cassiterite (SnO2), Re incorporated on the Sn sublattice, net spin 1 μB at charge +2 and 2 μB at charge +1 by HISS (remark: this method missed its lab check) => (+/2+) charge transition level above the VBM 2.09 eV, (+/2+) charge transition level below the CBM 1.96 eV
cubic magnesium oxide [Fm-3m, #225], Na<sub>Mg</sub>–Na<sub>Mg</sub> complex, most stable configuration of each charge state by DD-r2SCAN (remark: not checked against measurements) => (-/0) charge transition level above the VBM 1.58 eV, ∂(ε(0/-1) − E<sub>VBM</sub>)/∂P -2 meV/GPa, pressure coefficient of E<sub>C</sub> − ε(0/-1) 67 meV/GPa
zinc blende BAs, Br incorporated on the As sublattice by DD-RSH-CAM => (+/2+) charge transition level above the VBM 0.62 eV, (+/2+) charge transition level below the CBM 1.18 eV
α-quartz silica [P3<sub>2</sub>21, #154], N<sub>O</sub>–S<sub>O</sub> complex, most stable configuration of each charge state by DD-r2SCAN (remark: its two charges lie on unlike sites or axes; not checked against measurements) => (-/0) charge transition level above the VBM 5.54 eV, ∂(ε(0/-1) − E<sub>VBM</sub>)/∂P 20 meV/GPa, pressure coefficient of E<sub>C</sub> − ε(0/-1) 109 meV/GPa
HZO [P2<sub>1</sub>, #4], Ag<sub>Zr</sub>, ordered phase of the alloy by DD-RSH-CAM (remark: less sure for a partly filled d or f shell) => (-/+) charge transition level above the VBM 1.94 eV, (-/+) charge transition level below the CBM 4.78 eV, (2-/-) charge transition level above the VBM 2.07 eV, (2-/-) charge transition level below the CBM 4.65 eV, (3-/2-) charge transition level above the VBM 3.26 eV, (3-/2-) charge transition level below the CBM 3.46 eV
interstitial Co in H-free amorphous SiOC at 9% C, ensemble mean over amorphous models, lowest-energy site in each by r2SCAN+rVV10 on r2SCAN geometries (remark: not checked against measurements; the glass is a bond-switching model) => (+/2+) charge transition level above the VBM 1.31 eV, (0/+) charge transition level above the VBM 2.37 eV, (-/0) charge transition level above the VBM 3.65 eV
cubic Al1 As8 Ga7 [F-43m, #216], C<sub>i</sub>, ordered phase of the alloy by r2SCAN with HSE06 band edges (remark: a lower state may be missing; spin-orbit coupling matters here, and is left out) => (0/+) charge transition level above the VBM 0.28 eV, (0/+) charge transition level below the CBM 1.21 eV, (-/0) charge transition level above the VBM 0.98 eV, (-/0) charge transition level below the CBM 0.51 eV
cubic Al3 As4 In1 [P-43m, #215], Si<sub>As</sub>, ordered phase of the alloy by DD-RSH-CAM (remark: not converged with the cell's size; this method missed its lab check) => (-/0) charge transition level above the VBM 0.40 eV, (-/0) charge transition level below the CBM 1.86 eV
4H-silicon carbide, Ga<sub>Si</sub>–V<sub>Si</sub> complex, hexagonal–hexagonal Si site pair, spin magnetic moment per defect of 2 μB at charge -1 and 3 μB at charge -2 by DD-r2SCAN (remark: the same atoms are lower as another defect; the spin is unsure; may be a broken-symmetry spin state; the pair isn't bound at some charges) => (2-/-) charge transition level above the VBM 1.93 eV, (2-/-) charge transition level below the CBM 1.57 eV
Fe on Zr's site in free-standing monolayer 1T-ZrS2 by HSE06 hybrid DFT (remark: one charge is never the lowest in HSE06 (negative U); such values missed their lab check) => (0/+) charge transition level above the VBM 0.67 eV, (0/+) charge transition level below the CBM 1.38 eV, ε(+1/0) − E<sub>vac</sub> -6.44 eV, (-/0) charge transition level above the VBM 0.54 eV, (-/0) charge transition level below the CBM 1.51 eV, ε(0/-1) − E<sub>vac</sub> -6.57 eV
cubic yttrium oxide [Ia-3, #206], F<sub>O</sub>, μ<sub>tot</sub>(q = 0) = 1 μB, μ<sub>tot</sub>(q = -1) = 0 μB, q = 0 in a metastable atomic configuration by HSE06 hybrid DFT (remark: it has rearranged away from the named sites) => (-/0) charge transition level above the VBM 4.69 eV, (-/0) charge transition level below the CBM 0.97 eV
monoclinic HfO2 [P21/c], Nb on Hf's site next to Si on Hf's site, in its lowest form at each charge by DD-r2SCAN (remark: not checked against measurements) => (0/+) charge transition level above the VBM 4.47 eV, ∂(ε(+1/0) − E<sub>VBM</sub>)/∂P 31 meV/GPa, pressure coefficient of E<sub>C</sub> − ε(+1/0) -24 meV/GPa
zinc-blende GaAs [F-43m], Mg on Ga's site next to O on As's site, in its lowest form at each charge by r2SCAN meta-GGA => (-/0) charge transition level above the VBM 0.93 eV, ∂(ε(0/-1) − E<sub>VBM</sub>)/∂P -13 meV/GPa, pressure coefficient of E<sub>C</sub> − ε(0/-1) 124 meV/GPa
orthorhombic Mg1 O2 Zn1 [Pmc2<sub>1</sub>, #26], Co<sub>Zn</sub>, ordered phase of the alloy by DD-RSH-CAM (remark: less sure for a partly filled d or f shell; the host's gap may be too wide; this method missed its lab check) => (0/+) charge transition level above the VBM 2.76 eV, (0/+) charge transition level below the CBM 2.98 eV
tetragonal Al1 In1 P2 [P-4m2, #115], Ru<sub>i</sub> by r2SCAN with HSE06 band edges (remark: a lower state may be missing; less sure for a partly filled d or f shell; a charge may not be stable) => (-/0) charge transition level above the VBM 1.80 eV, (-/0) charge transition level below the CBM 0.47 eV, (2-/-) charge transition level above the VBM 1.98 eV, (2-/-) charge transition level below the CBM 0.28 eV
wurtzite AlN [P63mc], Y on Al's site next to Zr on Al's site, in its lowest form at each charge by r2SCAN meta-GGA (remark: its two charges lie on unlike sites or axes; not checked against measurements) => (-/0) charge transition level above the VBM 4.31 eV, ∂(ε(0/-1) − E<sub>VBM</sub>)/∂P 7 meV/GPa, pressure coefficient of E<sub>C</sub> − ε(0/-1) 35 meV/GPa